Computed values

* amorphous-phase Ni72Al18C10, quenched from the melt, started from a ferromagnetic spin configuration: DFT-PBEsol (remark: some light atoms bonded to each other; a learned potential made the glass) typical spacing between each carbon atom and the closest other carbon atom 3.25 Å, typical distance from C to its nearest Al neighbor 3.02 Å, typical distance from C to its nearest Ni neighbor 1.86 Å, typical spacing between each aluminum atom and the closest other aluminum atom 2.86 Å, typical distance from Al to its nearest Ni neighbor 2.35 Å, typical spacing between each nickel atom and the closest other nickel atom 2.38 Å
* amorphous Ru30Al45C25, melt-quenched: DFT-PBEsol (remark: some light atoms bonded to each other; not fully relaxed; a learned potential made the glass) typical spacing between each carbon atom and the closest other carbon atom 1.89 Å, typical distance from C to its nearest Ru neighbor 2.01 Å, typical distance from C to its nearest Al neighbor 2.11 Å, typical spacing between each ruthenium atom and the closest other ruthenium atom 2.80 Å, typical distance from Ru to its nearest Al neighbor 2.47 Å, typical spacing between each aluminum atom and the closest other aluminum atom 2.70 Å